Calculated properties

aminated monoclinic HfO2(001), with 3.8 bridging NH2 and 3.8 bridging OH per nm², after adding 3.8 HF per nm², one impact of a neutral 50 eV Ar atom, perpendicular incidence, path 0.12 Å from F lying 0.3 Å above the top and 1.94 Å from Hf lying 0.8 Å below the top, slab temperature 0 K, at the time of largest force on the projectile; PBEsol on r2SCAN geometries (remark: not checked against measurements; one trajectory, not a mean); potential energy change ΔE_pot from the resting slab and far-off projectile 17.09 eV
gaseous MoF3Cl2, name: dichlorotrifluoromolybdenum; binary-encounter-Bethe (BEB) theory on Hartree-Fock orbitals with an ωB97M-V threshold (remark: not checked against measurements; its ionization threshold is unsure); total ionisation cross section σ_ion for 12 eV electrons 0.102 Å²; total ionisation cross section σ_ion for 15 eV electrons 0.608 Å²; total ionisation cross section σ_ion for 20 eV electrons 2.51 Å²
diamond cubic elemental silicon (Fd-3m, #227), substitutional Se impurity neighboring a substitutional Zn impurity, charge +1, spin 1/2, about Cs symmetry, nucleus: Si with 3 Si at 2.32 to 2.35 Å and 1 Zn at 2.40 Å, with the most spin, mean of 2 alike; HSE06 (remark: probably depends on the cell's size); spin density integrated over the atom's Voronoi cell 0.153 electrons; s-orbital spin population in the atom's PAW sphere 0.007 electrons; PAW-sphere p spin population of the atom 0.065 electrons; d-projected spin magnetization within the atom's PAW sphere 0.002 electrons
SiBr4 + In(CH3)3 → SiBr3CH3 + In(CH3)2Br (gas-phase ligand exchange); transition-state theory with Eckart tunneling on ωB97M-V//ωB97X-D3(BJ) (remark: not checked against measurements); base-10 logarithm of the limiting high-pressure rate constant k∞ in cm³ molecule⁻¹ s⁻¹ at 100 °C -29.3; base-10 logarithm of the limiting high-pressure rate constant k∞ in cm³ molecule⁻¹ s⁻¹ at 200 °C -26.4; base-10 logarithm of the limiting high-pressure rate constant k∞ in cm³ molecule⁻¹ s⁻¹ at 300 °C -24.5; base-10 logarithm of the limiting high-pressure rate constant k∞ in cm³ molecule⁻¹ s⁻¹ at 400 °C -23.1
amorphous In-Ga-Zn oxide (In:Ga:Zn = 1:3:6), O atom (bonded to 1 Ga and 2 Zn at 1.81 to 1.97 Å) (the lower in coupling of 2 such), defect-free, quenched sample 8; LAK on r2SCAN geometries (remark: such values missed their lab check; a learned potential made the glass; the sign means little, as η is near 1); ¹⁷O quadrupolar coupling constant C_Q -4.25 MHz
initially clean Mo(110) with 4.8 Cl atoms added per nm², recoil ejection of Cl from the surface, 0.84 nm² slab at 0 K, Cl launched along the outward normal from 0.01 Å below the top atom, 3 bonds to substrate Mo; PBEsol on r2SCAN geometries (remark: the same calculation in r2SCAN missed its lab check on differences between elements' cohesive energies); ΔE for removal of neutral Cl to infinity (all atoms frozen) 4.80 eV
the reaction Si2H6* → SiH3SiH2* + H* on Si-terminated tetragonal MoSi2(112) precovered with 16.9 F per nm², 1.24 nm² cell; RPBE//rev-vdW-DF2 (remark: the layer has a lower arrangement that the search missed; the surface itself rearranges; the layer rearranges into a higher form than its reference, and a lower one may exist; may include a further rebuilding of the surface); transition-state energy referenced to the vapour-phase reactant 2.05 eV; coverage-induced shift of the transition-state energy from its clean-surface value, both relative to the gas phase 1.38 eV
β-ZrF4(100) with one added ZrF4 unit, reaction Zr* + 4 F* + 4 Ga(NMe2)3(g) → Zr(NMe2)4(g) + 4 GaF(NMe2)2(g) at the added Zr atom (originally bonded to 6 F), surface unit cell of 1.54 nm²; r2SCAN+rVV10 (remark: this method missed its lab check on which materials etch); ΔE_overall per atom removed 4.01 eV
amorphous In-Ga-Zn-O (In:Ga:Zn = 3:2:1), O atom (bonded to 2 In and 1 Ga; to 2 In and 2 Ga without the defect; 3.62 Å from the defect) at interstitial H (charge -1; as a hydroxyl; nearest metals Ga at 2.3 Å, In at 2.3 Å, In at 2.6 Å, In at 2.9 Å and Ga at 2.9 Å); r²SCAN (remark: not checked against measurements; a learned potential made the glass; it may ionize in a larger cell; metals trap two of the electrons, and in HSE06 such forms are almost never as stable as charge +1; without the cell's charged background, about 0.2 eV higher per unit of positive charge; with the core hole its sign may differ); initial-state ΔBE(O 1s) vs. the O mean in the defect-free film 0.12 eV; initial-state chemical shift of the O 1s XPS binding energy from the same atom's defect-free value 0.00 eV
hafnium zirconate (Pc, #7), N-on-O substitution neighboring a W-on-Hf substitution, polar orthorhombic phase, Hf and Zr in alternate (001) planes, charge -1, spin 1, on the O site with 2 Hf and 2 Zr at a mean 2.19 Å, about C1 symmetry, nucleus: W with 1 N at 2.05 Å and 6 O at 2.06 to 2.30 Å, part of the defect and with the most spin; DD-PBE0 on HSE06 geometries (remark: transition-metal guests' couplings missed their lab check; much of the isotropic part may be the PAW potential's error; the PAW potential made test molecules' isotropic parts too large; the orbital term is left out, and may be large; the isotropic part lacks core polarization); isotropic hyperfine parameter a for ¹⁸³W -194 MHz
defect complex of N_O and F near the interface of amorphous SiO2 on amorphous InGaZnO4, in the amorphous InGaZnO4, 3.0 Å away from interface 1; HSE06 (remark: one site in one model; includes a wider rearrangement of the stack; an unsure charge correction; its depth differs with its charge; not checked against measurements); dissociation energy for release of a free F atom, defect charge q = +6 in both initial and final states 3.33 eV; dissociation energy for release of a free F atom, defect charge q = +5 in both initial and final states 0.55 eV; dissociation energy for release of a free F atom, defect charge q = +4 in both initial and final states 4.97 eV; dissociation energy for release of a free F atom, defect charge q = +3 in both initial and final states 3.78 eV; dissociation energy for release of a free F atom, defect charge q = +2 in both initial and final states 4.43 eV; dissociation energy for release of a free F atom, EF = E_VBM of a-InGaZnO4 1.59 eV
bilayer of HfSSe (Se-Hf-S from the bottom) on HfSSe (S-Hf-Se from the bottom) sliding from AbC AcB to AbC BaC stacking, stacking order: bottom → top, anions: uppercase; HSE06-D3(BJ) on r2SCAN+rVV10 geometries (remark: not checked against measurements); change in the vacuum-to-vacuum electric potential difference, top minus bottom -114.1 mV; half the magnitude of the change in 2D out-of-plane polarization on switching 0.505 pC/m